DFT results

HLE17 gives CuFeHf2(110) surface (P4/mmm) (8.8 Å thick film) a calculated Eg of 0.00 eV.

HSE06+D3(BJ) gives an ultrathin sheet of S3SeTaW (Cm) (1-layer-thick film) a calculated Eg of 0.00 eV.

r2SCAN gives Ga2S2Te (I41md) a calculated Eg of 2.47 eV.

HSE06 predicts that the (001) surface of HfCo4Ge6 (I-42m) (8.5 Å film) has a calculated Eg of 0.00 eV.

HSE06 predicts that Cs5CuSb2 (R-3m) has a calculated Eg of 1.47 eV.

mTASK predicts that AgAlCdHgTe4 (I-4) has a calculated Eg of 1.53 eV.

HSE06 gives Ca6SeTe5(010) surface (C2/m) (13.2 Å thick film) a calculated Eg of 2.24 eV.

TPSS predicts that MgO4SnZn (Imma) has a calculated Eg of 1.69 eV.

HISS+SOC predicts that AuInSe3Sn(110) surface (Cmcm) (11.5 Å thick film) has a calculated Eg of 1.15 eV.

HSE06 gives PdYZn(10-10) surface (P-62m) (6.2 Å thick film) a calculated Eg of 0.00 eV.

HSE06 predicts that the (10-10) surface of AgCuNiSn (R-3m) (3.8 Å film) has a calculated Eg of 0.00 eV.

PBEsol+D3(BJ) predicts that a sheet of Sn2Ge2S3Se5 (Pm) (2 layers) has a calculated Eg of 0.34 eV.

HSE06 predicts that BiGaSe3(010) surface (P2_1/m) (11.7 Å thick film) has a calculated Eg of 1.97 eV.

PBEsol gives AuBr2Rb3 (Immm) a calculated Eg of 3.30 eV.

HSE06 predicts that BaMnP2Rh(100) surface (I-4m2) (3.9 Å thick film) has a calculated Eg of 0.00 eV.

HSEsol gives a (001)-oriented film of Al2Cr (approximately 12 Å thick, with In on the outermost Al sites) a calculated Eg of 0.00 eV.